Calculated properties

r²SCAN run on hexagonal silicon carbide (SiC) [P6₃mc, hexagonal], V substituting for Si at the Si core of an intrinsic (vacancy-type) Frank partial, 4H polytype, b = 1/4[0001], ξ along ⟨11-20⟩, faulted (0001) plane, lowest-energy core among those searched, 12.3 Å line length per defect finished: nearest-neighbour distance of V in the bulk, charge state 0 = 1.96 Å, Löwdin partial charge of V in the bulk for the 0 charge state = 1.13 e, local magnetic moment of V in the bulk host, charge state 0 (Hirshfeld partitioning) = 0.92 μB, V_rel in bulk (charge state 0) = 3.9 Å^3